Formula & Space group & System & Functional & Remark & Result \\
\hline
V$_2$Ti$_2$HfN$_5$ & No. 160 & - & HSE06 & - & computed band gap 0.00 eV \\
HgLi$_2$SiS$_2$Se$_2$ & No. 42 & - & TASK & doubtful & directionally averaged hole effective mass (harmonic mean) 1.119 m_e \\
FeIn5 & I4/mcm & - & PET-OMat-S (machine-learned potential) & - & C$_{44}$ 16.52 GPa; ν$_{VRH}$ 0.291; longitudinal wave velocity of the polycrystalline aggregate 3.072 km s⁻¹; transverse acoustic velocity v$_T$ in polycrystalline form 1.669 km s⁻¹; θ$_D$ from the mean sound velocity 196.1 K \\
La3Pt2AuIn3 & P-62m & - & PBEsol & - & D(E) averaged from about 0.2 eV below to about 0.2 eV above E$_F$ 0.656 states/eV per atom \\
Fe2Pt & P-3m1 & at 10 GPa & r²SCAN-L & - & mean atomic volume 12.9 Å^3/atom \\
SnCu$_4$Sr & No. 216 & - & r2SCAN & - & mean atomic volume 16.6 Å^3/atom \\
Ti3VC3 & Cmcm & - & revTPSS & doubtful: it includes the strain energy of another functional's geometry & E$_f$ -0.81 eV/atom \\
WRhNi2 & P4/mmm & - & HSE06 & - & mean atomic volume 12.4 Å^3/atom \\
Ni7PtSn8 & P-3m1 & -2.25% uniaxial strain along [1-100] & SOGGA & - & D(E) averaged from about 0.4 eV below to about 0.4 eV above E$_F$ 0.465 states/eV per atom \\
AlAgGeO$_4$ & No. 82 & - & MACE-MPA-0 (machine-learned potential) & - & mean atomic volume 15.1 Å^3/atom \\
AgAuLa$_2$Mg$_4$ & No. 38 & - & GAM & - & computed band gap 0.00 eV \\
CsMg4SbAs2 & P4/mmm & +2% biaxial strain in the (100) plane & PBEsol & - & directionally averaged hole effective mass (harmonic mean) 0.339 m_e; energy relative to the unstrained structure 3.631 meV/atom; average in-plane normal stress (+ tensile, − compressive) 1.130 GPa \\
In$_3$S$_4$ & No. 12 & - & PET-OMat-S (machine-learned potential) & without LO-TO splitting & highest phonon wavenumber at q = 0 (without LO–TO splitting) 254 1/cm \\
CsCdIrCl6 & P312 & - & vdW-DF-cx & - & VRH shear modulus G 6.83 GPa; Hill Young's modulus E$_H$ 18.54 GPa; C$_{11}$ 36.70 GPa; C$_{12}$ 21.28 GPa; C$_{13}$ 16.12 GPa \\
Pb$_3$SiO$_5$ & No. 140 & - & HSE06 & - & mean atomic volume 15.0 Å^3/atom \\
ZnSbSe$_2$I & No. 12 & - & HSE06 & - & average nearest-neighbor distance at the 6-coordinate Zn site 2.748 angstrom \\
Zr$_4$Sr$_4$O$_{11}$ & No. 38 & - & TPSS & doubtful: the gap is so narrow that the bands may be inverted & directionally averaged hole effective mass (harmonic mean) 0.926 m_e \\
Zr4CoPt3Ge4 & Pm & - & PBEsol & - & E$_f$ -0.99 eV/atom \\
Ru$_3$Hf$_2$N$_5$ & No. 139 & - & SCAN & - & net magnetization 0.18 μB per atom \\
VCu$_2$NaSe$_4$ & No. 111 & - & MACE-MPA-0 (machine-learned potential) & - & C$_{11}$ 43.46 GPa; C$_{12}$ 6.51 GPa; C$_{13}$ 7.89 GPa; C$_{33}$ 27.62 GPa; C$_{44}$ -2.49 GPa \\
Ge6SnSSe6 & R3m & - & SevenNet-0 (machine-learned potential) & - & VRH shear modulus G 5.73 GPa; Hill Young's modulus E$_H$ 16.04 GPa; C$_{11}$ 55.44 GPa; C$_{12}$ 23.65 GPa; C$_{13}$ 17.93 GPa; C$_{33}$ 28.43 GPa \\
Ti4FeC2N3 & R3m & - & TM & doubtful: it includes the strain energy of another functional's geometry & E$_f$ -1.13 eV/atom \\
Sc2Pt2Al & Immm & - & HSE06 & - & D(E) averaged from about 0.2 eV below to about 0.2 eV above E$_F$ 0.382 states/eV per atom \\
Sn$_2$HfSe$_6$ & - & nanosheet, keeping the HfSn$_2$S$_6$ lattice & HSE06 & - & ionization potential 6.07 eV \\